Calculated properties

AgGaI$_{4}$ [I$\bar{4}$, #82] was studied in r2SCAN+rVV10, where its in-plane (ab) hole effective mass equals 1.4 m_0 and its hole eff. mass (c direction) equals 1.4 m_0.
Within r2SCAN+rVV10, SrLaPSe [R3m, #160] is found to have an in-plane (ab) hole effective mass of 1.0 m_0 and a hole eff. mass (c direction) of 0.98 m_0.
SrZnMnF$_{6}$ [P312, #149] was studied in r2SCAN+U, where its in-plane (ab) hole effective mass equals 23 m_0 and its hole eff. mass (c direction) equals 33 m_0.
C$_{12}$H$_{4}$Cl$_{4}$S$_{4}$ [P2$_{1}$/c, #14] was studied in r2SCAN+rVV10, where its m*$_{h}$,b equals 7.6 m_0, its hole eff. mass (c direction) equals 8.9 m_0 and its effective hole mass m$_{h}$ along the reciprocal axis a* equals 36 m_0.
C$_{8}$H$_{10}$N$_{4}$O$_{2}$ [P2$_{1}$/c, #14] was studied in r2SCAN+rVV10, where its hole mass 4° off the a-axis equals 3.2 m_0, its m*$_{h}$,b equals 3.3 m_0 and its m$_{h}$ at 4° to the (001) plane normal equals 32 m_0.
Within r2SCAN+U, SrCoO$_{3}$ [P6$_{3}$/mmc, #194] is found to have an in-plane (ab) hole effective mass of 2.8 m_0 and a hole eff. mass (c direction) of 4.0 m_0.
VPO4 [Pnma] was studied in r2SCAN+U, where its hole eff. mass (c direction) equals 33 m_0 and its m*$_{h}$,b equals 36 m_0.
KAs$_{2}$ [C2/m, #12] was studied in r2SCAN+rVV10, where its effective hole mass along a direction tilted 10° from the c axis equals 0.36 m_0, its hole effective mass at 10 degrees from the direction perpendicular to the bc plane equals 0.76 m_0 and its m*$_{h}$,b equals 0.87 m_0.
Within DFT-r2SCAN, RbNa$_{2}$AlH$_{6}$ [R3, #146] is found to have an in-plane (ab) hole effective mass of 3.2 m_0 and a hole eff. mass (c direction) of 1.9 m_0.
Within r2SCAN+U+rVV10, MoN$_{2}$F$_{5}$ [Immm, #71] is found to have a hole eff. mass (c direction) of 13 m_0, a m*$_{h}$,b of 18 m_0 and a hole effective mass along a of 43 m_0.
PdTeO$_{4}$ [P2$_{1}$/c, #14] was studied in DFT-r2SCAN, where its hole effective mass at 6 degrees from the direction perpendicular to the bc plane equals 1.7 m_0, its m*$_{h}$,b equals 2.1 m_0 and its effective hole mass along a direction tilted 6° from the c axis equals 3.6 m_0.
Ba$_{2}$PbSi$_{2}$O$_{6}$(SO$_{4}$) [Pnma, #62] was studied in DFT-r2SCAN, where its m*$_{h}$,b equals 1.2 m_0 and its hole effective mass along a equals 17 m_0.
ZrH$_{2}$S [R3m, #160] was studied in DFT-r2SCAN, where its in-plane (ab) hole effective mass equals 0.16 m_0 and its hole eff. mass (c direction) equals 2.5 m_0.
Within DFT-r2SCAN, LaAlO$_{3}$ [P$\bar{1}$, #2] is found to have a hole mass 8° off the a-axis of 4.4 m_0, a m$_{h}$* at 15° from [011] of 6.6 m_0 and a m$_{h}$* at 12° from [01$\bar{1}$] of 29 m_0.
Within DFT-r2SCAN, Na2Sr2MoO6 [C2/m] is found to have a m*$_{h}$,b of 6.1 m_0, a hole effective mass at 2 degrees from the direction perpendicular to the bc plane of 6.5 m_0 and an effective hole mass along a direction tilted 2° from the c axis of 24 m_0.
Within r2SCAN+rVV10, KTl$_{2}$GaCl$_{6}$ [P$\bar{3}$m1, #164] is found to have an in-plane (ab) hole effective mass of 1.4 m_0.
NaPbLaBr$_{6}$ [P$\bar{3}$1c, #163] was studied in r2SCAN+rVV10, where its in-plane (ab) hole effective mass equals 0.76 m_0 and its hole eff. mass (c direction) equals 0.78 m_0.
NaLiSnBr$_{4}$ [Imma, #74] was studied in r2SCAN+rVV10, where its hole eff. mass (c direction) equals 0.60 m_0, its hole effective mass along a equals 2.0 m_0 and its m*$_{h}$,b equals 2.8 m_0.
Er(SeO3)Cl [Pnma] was studied in DFT-r2SCAN, where its hole effective mass along a equals 2.5 m_0, its hole eff. mass (c direction) equals 3.5 m_0 and its m*$_{h}$,b equals 8.1 m_0.
Within DFT-r2SCAN, VCoAs [Pnma, #62] is found to have a m*$_{h}$,b of 1.3 m_0, a hole eff. mass (c direction) of 2.6 m_0 and a hole effective mass along a of 5.0 m_0.
CaCo$_{2}$(P$_{2}$O$_{7}$)$_{2}$ [P1, #1] was studied in r2SCAN+U, where its m$_{h}$* at 17° from [110] equals 7.4 m_0, its m$_{h}$* at 21° from [1$\bar{1}$0] equals 19 m_0 and its m$_{h}$ at 18° to the (001) plane normal equals 31 m_0.
Within r2SCAN+rVV10, C$_{11}$H$_{8}$BrN$_{3}$O [P$\bar{1}$, #2] is found to have a m$_{h}$ at 13° to the (001) plane normal of 1.3 m_0, an effective hole mass along a direction 2 degrees from the crystallographic b axis of 4.1 m_0 and a hole mass 24° off the a-axis of 39 m_0.
Within r2SCAN+U, Li$_{4}$CrVO$_{6}$ [C2, #5] is found to have a m$_{h}$ at 2° to the (001) plane normal of 5.1 m_0, a m*$_{h}$,b of 7.2 m_0 and a hole mass 2° off the a-axis of 17 m_0.
Within r2SCAN+rVV10, LiTl$_{3}$S$_{2}$ [C2/m, #12] is found to have an effective hole mass along a direction tilted 14° from the c axis of 0.59 m_0, a hole effective mass at 14 degrees from the direction perpendicular to the bc plane of 1.9 m_0 and a m*$_{h}$,b of 3.9 m_0.
Within DFT-r2SCAN, NaBa3Ir2O9 [P63/mmc] is found to have an in-plane (ab) hole effective mass of 3.1 m_0 and a hole eff. mass (c direction) of 15 m_0.
Within DFT-r2SCAN, La$_{5}$Os$_{2}$O$_{12}$ [C2/m, #12] is found to have a hole effective mass along a of 3.6 m_0, a m*$_{h}$,b of 7.5 m_0 and a m$_{h}$* (⊥ ab plane) of 49 m_0.
Na4HgBr4 [I4/m] was studied in r2SCAN+rVV10, where its in-plane (ab) hole effective mass equals 4.6 m_0 and its hole eff. mass (c direction) equals 6.1 m_0.
C13H17ClN4O [P-1] was studied in r2SCAN+rVV10, where its effective hole mass along a direction tilted 14° from the c axis equals 39 m_0.
Ni$_{2}$Pd$_{3}$O$_{8}$ [C2/m, #12] was studied in r2SCAN+U, where its m$_{h}$* (⊥ ab plane) equals 1.8 m_0, its hole effective mass along a equals 3.4 m_0 and its m*$_{h}$,b equals 6.2 m_0.
Within DFT-r2SCAN, CuPdO$_{3}$ [P$\bar{1}$, #2] is found to have a hole effective mass at 11° from the normal to the ac plane of 1.3 m_0, a hole mass 22° off the a-axis of 4.0 m_0 and an effective hole mass along a direction tilted 19° from the c axis of 5.7 m_0.
Within r2SCAN+rVV10, Cs4OAt2 [I4/mmm] is found to have an in-plane (ab) hole effective mass of 0.82 m_0.
La3BeTiS7 [P63] was studied in DFT-r2SCAN, where its in-plane (ab) hole effective mass equals 32 m_0 and its hole eff. mass (c direction) equals 0.57 m_0.